Relaxed structures from a DFT study of an As vacancy near the interface of Al2O3 on In-terminated InAs(001)

They can include metastable forms and reference structures, such as a clean host or a free molecule. Learned potentials proposed many of the starting structures, and made any amorphous part.

A periodic cell (Al62As39H2In48O104, charge -3), relaxed in HSE06:
255
Lattice="12.2171 0 0 0 12.2171 0 -0.1269 -0.2775 28.9809" pbc="T T T"
In 3.292 5.481 0.05
In 2.664 0.183 0.33
In 6.339 8.796 0.554
In 11.966 8.956 0.633
In 6.144 3.07 0.704
In 8.976 6.172 0.657
In 9.364 11.743 0.705
As 1.393 4.229 1.488
As 4.474 7.342 1.671
As 4.391 1.49 1.846
As 1.481 10.56 1.803
As 10.768 1.336 1.932
As 7.46 10.603 2.044
As 7.565 4.628 2.187
As 10.625 7.416 2.237
In 3.013 8.955 3.275
In 9.145 2.935 3.441
In 2.873 3.005 3.358
In 0.031 5.738 3.417
In 0.046 12.02 3.5
In 5.885 12.164 3.452
In 5.913 6.082 3.563
In 9.08 9.091 3.6
As 1.528 1.398 4.923
As 7.526 1.409 4.863
As 1.492 7.453 4.858
As 4.488 10.466 4.897
As 4.392 4.477 4.965
As 7.543 7.515 5.046
As 10.591 10.683 5.049
As 10.766 4.234 5.054
In 6.039 2.948 6.403
In 9.13 5.86 6.418
In 12.158 9.035 6.399
In 2.979 12.027 6.428
In 2.901 5.974 6.551
In 6.08 9.099 6.551
In 9.332 0.415 6.666
In 11.952 2.322 6.695
As 4.519 1.377 7.936
As 1.322 4.307 7.882
As 10.616 7.466 7.925
As 7.653 10.726 7.902
As 7.694 4.277 7.996
As 4.535 7.497 7.993
As 1.31 10.69 7.979
In 11.868 0.513 9.196
In 9.295 2.33 9.306
In 2.961 2.94 9.422
In 2.943 9.118 9.387
In 9.102 9.1 9.399
In 12.051 5.819 9.451
In 6.134 5.901 9.455
In 6.058 12.095 9.5
As 1.444 7.459 10.79
As 10.691 10.727 10.781
As 1.447 1.423 10.991
As 10.472 4.259 10.968
As 4.533 4.401 10.976
As 7.621 7.499 10.962
As 4.467 10.591 10.999
As 7.499 1.447 11.08
In -0.028 9.075 12.206
In 2.929 5.97 12.345
In 6.026 9.002 12.431
In 9.092 12.058 12.408
In 2.971 -0.041 12.518
In 12.092 2.862 12.523
In 9.123 5.946 12.51
In 5.979 2.922 12.636
As 10.84 7.515 13.802
As 4.383 7.504 13.875
As 1.405 10.548 13.913
As 7.5 10.618 13.919
As 1.43 4.457 13.969
As 10.646 1.217 14.147
As 4.442 1.382 14.228
As 7.474 4.532 14.176
In 9.24 9.126 15.103
In 8.767 2.564 15.349
In 2.952 9.15 15.447
In 3.155 3.278 15.509
In -0.01 5.991 15.492
In 5.723 6.002 15.573
In 12.016 11.657 15.645
H 8.295 7.698 15.698
In 5.904 11.866 15.676
O 7.209 1.309 16.011
O 4.72 10.086 16.128
O 10.991 9.905 16.25
O 4.009 5 16.484
O 10.897 5.194 16.758
O 6.37 7.548 16.883
O 1.384 6.701 16.995
O 1.14 0.081 17.216
O 3.745 7.693 17.164
Al 5.138 8.747 17.202
O 8.278 9.828 17.253
O 2.383 2.618 17.355
O 8.933 2.652 17.415
Al 3.025 6.077 17.532
Al 7.942 8.091 17.539
O 1.75 9.638 17.473
O 9.731 7.747 17.64
Al 7.27 1.339 17.77
O 11.474 1.857 17.843
Al 9.8 5.977 17.773
Al 10.746 9.197 17.833
O 6.03 0.053 17.943
Al 0.93 1.688 17.941
O 8.171 5.333 17.874
Al 1.366 8.077 18.116
Al 1.847 11.157 18.356
O 8.673 0.456 18.455
Al 8.661 10.948 18.519
Al 8.226 3.761 18.568
O 5.653 9.607 18.61
Al 9.986 1.757 18.714
O 6.739 2.77 18.742
O 10.423 10.654 18.798
O 12.009 8.449 18.887
O 3.411 11.511 18.902
Al 2.941 3.147 18.962
O 2.626 4.888 18.952
Al 5.083 11.232 18.973
O 7.531 7.731 19.272
O 5.542 5.116 19.44
O 2.398 7.375 19.358
O 10.055 5.904 19.516
O 1.609 2.142 19.619
O 9.226 3.046 19.865
Al 6.4 6.504 19.874
O 0.776 11.548 19.862
Al 5.811 3.532 20.045
O 8.022 10.228 19.951
O 4.242 2.642 20.075
Al 11.184 11.513 20.14
Al 6.56 9.152 20.169
O 10.612 0.935 20.312
Al 1.959 5.723 20.419
O 0.241 6.171 20.351
O 5.278 7.804 20.366
O 11.56 3.387 20.534
Al 11.638 7.815 20.529
Al 11.151 5.032 20.559
Al 3.572 7.911 20.554
O 5.534 10.795 20.753
Al 9.099 6.597 20.879
O 9.893 8.156 20.963
Al 0.865 2.819 21.066
O 7.486 6.066 21.229
O 2.99 9.429 21.222
Al 1.529 -0.035 21.391
Al 10.104 2.387 21.375
Al 8.92 9.731 21.414
O 3.122 6.504 21.509
O 10.594 10.541 21.508
O 3.287 0.102 21.601
Al 4.237 1.647 21.626
O 6.708 3.57 21.573
O 1.736 4.255 21.594
O 5.93 1.082 21.655
O 10.132 5.503 21.9
O 0.29 8.306 21.917
O 7.354 8.803 21.919
Al 4.077 10.671 21.916
O 0.829 1.413 22.117
Al 6.596 11.728 22.228
O 8.773 1.661 22.345
O 8.271 11.153 22.348
O 0.839 10.95 22.429
Al 1.645 9.349 22.458
Al 7.081 2.164 22.611
Al 7.092 5.126 22.697
O 3.839 2.703 22.911
O 10.969 2.977 22.967
O 5.297 5.147 23.005
Al 4.055 6.396 22.972
Al 11.42 10.769 23.072
O 4.837 7.908 23.174
O 5.36 10.924 23.157
Al 1.554 4.615 23.394
O 0.166 5.631 23.436
Al 6.544 8.147 23.363
Al 8.975 0.184 23.452
O 10.845 0.21 23.494
O 8.451 4.32 23.525
Al 10.47 4.949 23.608
O 3.007 10.422 23.58
Al 12.068 1.707 23.662
O 7.159 0.565 23.781
Al 0.036 7.451 23.814
O 1.785 8.251 23.78
Al 4.795 3.709 23.923
O 7.245 6.609 23.926
O 2.907 5.598 24.088
O 11.492 9.385 24.149
O 6.346 2.826 24.174
O 1.1 3.155 24.275
O 10.487 6.73 24.281
Al 4.268 11.306 24.436
O 4.486 0.678 25.029
O 6.576 9.054 24.958
Al 2.6 9.202 25.044
O 8.924 11.326 24.962
Al 8.335 3.619 25.133
O 0.574 0.935 25.246
Al 6.495 1.262 25.328
O 10.06 4.17 25.35
Al 7.486 10.442 25.54
O 4.493 4.415 25.555
Al 7.234 6.354 25.708
O 0.445 7.599 25.67
Al 3.612 6.012 25.784
O 3.483 7.832 25.778
O 4.214 10.163 25.766
O 8.187 1.998 25.892
Al 1.312 2.475 25.886
Al 11.949 9.282 25.887
Al 10.361 6.856 26.003
O 1.399 10.207 25.967
Al 5.138 8.461 26.1
O 7.222 4.6 26.158
O 6.44 11.706 26.206
O 5.604 6.758 26.274
O 11.351 10.925 26.431
Al 0.639 11.807 26.422
O 8.65 7.053 26.456
Al 4.102 1.331 26.626
Al 9.669 11.172 26.582
O 5.641 2.177 26.695
O 2.758 2.303 26.733
Al 5.653 3.949 26.783
O 10.653 8.413 26.82
Al 10.925 4.051 26.873
O 8.409 9.944 26.94
O 0.22 3.178 27.038
O 11.444 5.737 26.975
O 2.393 5.719 27.071
Al 0.808 6.63 27.115
Al 5.121 10.938 27.117
Al 8.723 1.803 27.628
O 4.048 -0.081 27.743
O 5.528 9.333 27.68
O 9.414 0.183 27.754
Al 9.1 8.552 27.758
O 10.101 2.873 27.9
O 0.937 0.368 27.995
H 9.33 5.12 28.187
O 5.016 4.256 28.392
O 0.907 7.587 28.516
O 7.51 1.79 28.813
In 11.988 2.102 28.865
O 8.002 7.711 28.901
O 10.069 9.667 28.948

A periodic cell (Al62As39H2In48O104, charge -2, net moment 1 μB), relaxed in HSE06:
255
Lattice="12.2171 0 0 0 12.2171 0 -0.1269 -0.2775 28.9809" pbc="T T T"
In 3.301 5.455 0.059
In 2.657 0.16 0.347
In 6.357 8.777 0.522
In 6.161 3.035 0.693
In 9.009 6.181 0.698
In 11.96 8.928 0.678
In 9.364 11.734 0.673
As 1.371 4.208 1.481
As 4.489 7.332 1.654
As 1.454 10.564 1.841
As 10.757 1.333 1.916
As 4.398 1.474 1.862
As 7.472 10.593 2.023
As 7.596 4.587 2.191
As 10.626 7.411 2.326
In 3.012 8.938 3.244
In 2.854 2.991 3.341
In 0.027 5.676 3.45
In 5.925 12.157 3.445
In 9.16 2.892 3.473
In 5.934 6.065 3.526
In 0.007 12.039 3.524
In 9.072 9.133 3.626
As 1.482 7.439 4.832
As 1.518 1.399 4.949
As 7.545 1.385 4.928
As 4.378 4.479 4.919
As 4.507 10.449 4.852
As 7.547 7.509 5.021
As 10.77 4.158 5.145
As 10.559 10.735 5.119
In 5.986 2.953 6.371
In 9.127 5.871 6.408
In 12.128 9.001 6.355
In 3.036 12.021 6.38
In 2.932 6.003 6.505
In 6.047 9.056 6.508
In 9.152 0.289 6.853
In 12.18 2.448 6.854
As 4.51 1.377 7.936
As 7.557 4.393 7.931
As 10.606 7.465 7.92
As 1.429 10.564 7.875
As 1.417 4.412 7.967
As 4.523 7.5 7.989
As 7.54 10.631 7.971
In 12.145 0.308 8.989
In 9.097 2.504 9.128
In 2.976 9.085 9.424
In 9.1 9.081 9.415
In 3.003 2.946 9.464
In 12.027 5.849 9.482
In 6.085 5.953 9.488
In 6.01 12.098 9.539
As 10.698 10.792 10.69
As 1.428 7.477 10.807
As 1.414 1.42 10.943
As 10.437 4.23 10.906
As 7.509 1.476 11.032
As 4.53 4.428 11.014
As 7.613 7.508 10.985
As 4.442 10.593 11.033
In -0.034 9.136 12.187
In 2.894 5.978 12.378
In 9.1 12.092 12.369
In 2.932 -0.023 12.52
In 12.049 2.85 12.491
In 9.126 5.933 12.501
In 6.019 9.013 12.464
In 5.997 2.93 12.637
As 10.835 7.541 13.766
As 4.363 7.513 13.889
As 1.388 10.568 13.921
As 7.514 10.646 13.897
As 1.379 4.451 13.957
As 10.635 1.216 14.133
As 4.432 1.394 14.203
As 7.48 4.543 14.174
In 9.234 9.139 15.107
In 8.756 2.563 15.336
In 3.136 3.288 15.488
In -0.03 6.018 15.498
In 2.93 9.158 15.47
In 5.722 6.01 15.578
H 8.32 7.7 15.689
In 11.995 11.662 15.658
In 5.889 11.871 15.669
O 7.195 1.313 15.983
O 4.713 10.091 16.114
O 10.99 9.895 16.25
O 3.992 5.008 16.453
O 10.924 5.238 16.818
O 6.381 7.576 16.847
O 1.388 6.733 16.977
O 1.138 0.086 17.198
O 3.756 7.696 17.184
Al 5.143 8.759 17.2
O 8.279 9.838 17.244
O 2.358 2.638 17.328
O 8.913 2.653 17.395
Al 3.022 6.084 17.516
O 1.746 9.644 17.461
Al 7.936 8.104 17.551
Al 7.256 1.349 17.745
O 9.722 7.758 17.672
O 11.448 1.842 17.795
Al 9.794 5.991 17.823
Al 10.741 9.203 17.844
O 6.008 0.067 17.908
Al 0.907 1.697 17.909
O 8.17 5.338 17.858
Al 1.355 8.09 18.124
Al 1.844 11.168 18.349
O 8.652 0.46 18.439
Al 8.659 10.953 18.52
Al 8.209 3.766 18.553
O 5.652 9.622 18.606
Al 9.97 1.754 18.694
O 6.709 2.788 18.697
O 10.424 10.669 18.791
Al 2.905 3.166 18.946
O 2.601 4.913 18.932
O 12.004 8.467 18.906
O 3.406 11.515 18.897
Al 5.082 11.251 18.966
O 7.499 7.748 19.264
O 5.521 5.153 19.394
O 2.37 7.398 19.38
O 1.573 2.148 19.579
O 9.998 5.893 19.578
O 9.208 3.039 19.842
O 0.777 11.554 19.849
Al 6.389 6.52 19.882
O 8.04 10.216 19.95
Al 5.764 3.554 19.987
O 4.202 2.667 20.062
Al 11.187 11.518 20.138
Al 6.558 9.172 20.174
O 10.621 0.942 20.286
Al 1.942 5.751 20.412
O 0.207 6.187 20.381
O 5.272 7.826 20.393
O 11.531 3.392 20.53
Al 11.127 5.036 20.584
Al 3.565 7.931 20.562
Al 11.653 7.851 20.566
O 5.551 10.842 20.733
Al 0.843 2.817 21.031
Al 9.099 6.584 20.978
O 9.909 8.138 21.028
O 7.467 6.066 21.244
O 3.022 9.462 21.228
Al 1.54 -0.019 21.372
Al 10.091 2.385 21.355
Al 8.913 9.74 21.431
O 6.612 3.6 21.515
O 1.72 4.256 21.536
O 3.115 6.518 21.52
O 10.598 10.545 21.511
O 3.291 0.149 21.602
O 5.906 1.166 21.744
Al 4.222 1.726 21.667
O 0.34 8.323 21.942
O 7.375 8.783 21.925
Al 4.108 10.734 21.876
O 10.109 5.429 21.981
O 0.821 1.424 22.094
O 8.778 1.632 22.295
Al 6.609 11.839 22.287
O 0.852 10.971 22.412
O 8.256 11.159 22.354
Al 1.7 9.39 22.491
Al 7.137 2.33 22.698
Al 7.008 5.083 22.671
O 3.652 2.808 22.895
O 11.001 3.006 22.985
O 5.255 5.143 23.045
Al 4.045 6.418 22.992
Al 11.443 10.777 23.069
O 4.879 7.89 23.236
O 5.357 10.971 23.15
Al 1.663 4.532 23.35
Al 8.989 0.191 23.438
O 0.292 5.61 23.425
Al 6.594 8.104 23.369
O 10.862 0.221 23.491
O 8.091 3.928 23.478
Al 10.779 4.959 23.606
O 2.991 10.423 23.585
Al 12.088 1.698 23.655
O 7.213 0.595 23.82
Al 0.135 7.471 23.815
O 1.861 8.231 23.773
O 7.311 6.537 23.911
Al 4.676 3.718 23.954
O 2.93 5.569 24.104
O 6.071 2.689 24.208
O 11.562 9.406 24.158
O 1.104 3.14 24.282
O 10.624 6.74 24.257
Al 4.251 11.29 24.432
O 8.957 11.307 24.947
O 6.629 9.027 24.953
O 4.428 0.636 25.088
Al 2.621 9.178 25.077
O 0.595 0.917 25.248
Al 8.35 3.602 25.162
Al 6.431 1.254 25.325
O 10.042 4.24 25.261
Al 7.509 10.437 25.531
O 4.456 4.405 25.616
Al 7.251 6.325 25.705
O 0.529 7.628 25.69
O 4.239 10.123 25.746
Al 3.604 5.998 25.811
O 3.499 7.807 25.815
O 8.151 2.002 25.908
Al 1.321 2.457 25.89
Al 11.986 9.286 25.898
Al 10.383 6.863 25.968
O 1.436 10.207 25.998
Al 5.17 8.439 26.075
O 7.226 4.575 26.17
O 6.441 11.686 26.197
O 5.64 6.746 26.268
O 8.68 7.034 26.423
Al 0.663 11.801 26.433
O 11.378 10.918 26.451
Al 9.695 11.172 26.56
Al 4.08 1.304 26.678
O 5.625 2.136 26.77
O 2.74 2.288 26.788
Al 5.648 3.913 26.79
Al 10.913 4.059 26.818
O 10.678 8.404 26.803
O 11.464 5.732 26.917
O 8.437 9.946 26.942
O 0.19 3.163 27.004
O 2.39 5.708 27.103
Al 0.818 6.631 27.131
Al 5.123 10.914 27.104
Al 8.707 1.785 27.621
O 9.447 0.184 27.737
Al 9.125 8.542 27.745
O 5.55 9.314 27.665
O 4.037 -0.132 27.771
O 10.063 2.895 27.835
O 0.934 0.365 28.015
H 9.447 5.16 28.243
O 5.037 4.242 28.416
O 0.879 7.539 28.567
In 11.964 2.1 28.83
O 7.546 1.728 28.863
O 8.023 7.688 28.882
O 10.079 9.631 28.967
